Task: estimate the r2SCAN result for V_O near the interfaces of a HfO₂/SiO₂ bilayer on Si(001) (1.1 Å into the amorphous HfO2 from interface 2, the first interface of SiO2 with HfO2, total charge 0, reaction: the O vacancy + H2 → 2 H on its cations) (remark: one path at one site in one model; the start was held apart, and is no minimum; the H2 is bound to the site; not checked against measurements).
Answer: reaction energy (final less initial state) -2.48 eV

Q: What does detailed balance with unit sticking on rev-vdW-DF2 give for SiO* on Al-terminated Al₃Ti(110) (remark: this method missed its lab check on binding energies; some starts fell apart, so it may be short-lived)?
A: The log10 of the desorption rate constant in s⁻¹ (200 °C) is -10.1, the log10 of the desorption rate constant in s⁻¹ (300 °C) is -5.5 and the log10 of the desorption rate constant in s⁻¹ (400 °C) is -2.2.